First-principles data

With r2SCAN meta-GGA, we obtain for Mn₅GaSe₈ [F4̄3m] an elastic constant (C11) of 74.6 GPa, an elastic constant (C12) of 58.2 GPa and an elastic constant (C44) of 31.1 GPa. Calculations on Cu₂Au₂Se₇ [P1̄] with r2SCAN+rVV10 yield an elastic constant (C44) of 18.1 GPa, an elastic constant (C55) of 13.1 GPa, an elastic constant (C66) of 13.4 GPa, an elastic constant (C14) of -4.6 GPa, an elastic constant (C15) of -4.1 GPa and an elastic constant (C16) of 7.2 GPa. With r2SCAN meta-GGA, we obtain for ε-Mg₂(PO₄)(OH) an elastic constant (C44) of 58.4 GPa, an elastic constant (C55) of 71.9 GPa and an elastic constant (C66) of 62.8 GPa. With r2SCAN meta-GGA, we obtain for La₄NiPt [P2₁/m] an elastic constant (C11) of 50.6 GPa, an elastic constant (C12) of 25.1 GPa, an elastic constant (C13) of 34.9 GPa, an elastic constant (C22) of 50.8 GPa, an elastic constant (C23) of 29.6 GPa and an elastic constant (C33) of 94.3 GPa. Calculations on C₁₆H₃₂N₂O₉ [C2] with r2SCAN+rVV10 yield an elastic constant (C11) of 46.6 GPa, an elastic constant (C12) of 14.2 GPa, an elastic constant (C13) of 11.0 GPa, an elastic constant (C22) of 45.4 GPa, an elastic constant (C23) of 15.9 GPa and an elastic constant (C33) of 35.5 GPa. With r2SCAN+rVV10, we obtain for TlZrPS₅ [P1̄] an elastic constant (C11) of 29.1 GPa, an elastic constant (C12) of 9.2 GPa, an elastic constant (C13) of 9.3 GPa, an elastic constant (C22) of 52.6 GPa, an elastic constant (C23) of 12.2 GPa and an elastic constant (C33) of 43.0 GPa. Calculations on LaCu₂Al₅ [Immm] with r2SCAN meta-GGA yield an elastic constant (C11) of 178 GPa, an elastic constant (C12) of 58.2 GPa, an elastic constant (C13) of 46.3 GPa, an elastic constant (C22) of 195 GPa, an elastic constant (C23) of 50.7 GPa and an elastic constant (C33) of 177 GPa. Calculations on MgRhAu [Cm] with r2SCAN meta-GGA yield an elastic constant (C46) of -3.1 GPa.